DFT results

formula & symmetry & method & remark & result \\
\hline
La4Bi2AsN2 & C2/m & r2SCAN+rVV10 & metallic, and in good metals electrons carry most of the heat & Pugh's ductility index (B/G) 1.92; vl 3.17 km s⁻¹; transverse speed of sound 1.76 km s⁻¹; Debye-averaged speed of sound 1.96 km s⁻¹; Debye temp. 186 K; lower limit of lattice thermal conductivity 0.38 W/m·K \\
zirconium manganese gallium carbide Zr2Mn4Ga3C3 & C2/c, no. 15 & r²SCAN & - & Zr-4d N(EF) per eV per Zr atom 0.43; Mn-3d N(EF) per eV per Mn atom 0.57; Ga-4s N(EF) per eV per Ga atom 0.025; Ga-4p N(EF) per eV per Ga atom 0.12; C-2p N(EF) per eV per C atom 0.11 \\
lithium rhodium hafnium oxide Li4RhHfO6 & C2, no. 5 & r²SCAN & - & magnetization 0.10 T \\
C13H24OS2 & P21, no. 4 & r2SCAN+rVV10 & - & electron density-of-states effective mass 5.4 mₑ; effective conduction band density of states (300 K) 3.2e+20 cm⁻³; CB1–CB2 separation 0.00 eV; effective mass of holes 25 mₑ; hole density-of-states effective mass 10 mₑ; VB effective density of states at 300 K 8.2e+20 cm⁻³ \\